We ran r2SCAN + transition-state theory with a kT/h prefactor on a Si dangling bond back-bonded to three O atoms near the SiO2/Si(001) interface (3.1 Å into the amorphous SiO2 from interface 1, total charge 0, reaction: Si-F + H2O → Si-OH + HF) (remark: one path at one site in one model; not checked against measurements) and found that its log10(k_f/s⁻¹) with zero-point energy correction at 125 °C is -3.7, its log10(k_f/s⁻¹) with zero-point energy correction at 400 °C is 3.3, its log10(k_reverse [s⁻¹]) at 125 °C, incl. ZPE is 1.2 and its log10(k_reverse [s⁻¹]) at 400 °C, incl. ZPE is 6.2.
We ran r2SCAN + transition-state theory with a kT/h prefactor on a near-interface O vacancy in the Al-doped HfO2/SiO2/Si(001) gate stack (0.8 Å into the amorphous SiO2 from interface 2, the first interface of SiO2 with HfO2, total charge 0, reaction: Si-Si + HF → Si-F + H-Si) (remark: one path at one site in one model; may include a change elsewhere in the stack; not checked against measurements) and found that its log10(k_f/s⁻¹) with zero-point energy correction at 125 °C is 3.4, its log10(k_f/s⁻¹) with zero-point energy correction at 400 °C is 7.5, its log10(k_reverse [s⁻¹]) at 125 °C, incl. ZPE is -16.0 and its log10(k_reverse [s⁻¹]) at 400 °C, incl. ZPE is -4.0.
We ran HSE06 + transition-state theory with a kT/h prefactor on a dangling bond of Si3≡Si• type near the Si(001)/Al2O3 interface (0.5 Å into the Si from interface 2, the lower (001) face of Si against Al2O3, total charge 0, reaction: Si-H + HF → Si-F + H2) (remark: one path at one site in one model; not checked against measurements) and found that its log10(k_f/s⁻¹) with zero-point energy correction at 125 °C is -3.3, its log10(k_f/s⁻¹) with zero-point energy correction at 400 °C is 3.5, its log10(k_reverse [s⁻¹]) at 125 °C, incl. ZPE is -10.9 and its log10(k_reverse [s⁻¹]) at 400 °C, incl. ZPE is -0.9.